Computed values

r2SCAN meta-GGA run on H at an interstitial site in a-InGaZnO4, q = -1, H attached to an O that binds Zn at 1.95 Å, Zn at 2.17 Å and In at 2.27 Å, with the second-nearest O 2.1 Å from H (remark: a learned potential made the glass; this method's wavenumbers just missed their lab check) finished: calculated harmonic O-H stretch frequency = 3622 1/cm, O–H bond distance = 0.972 angstrom, Bader charge of the hydrogen atom = 0.58 e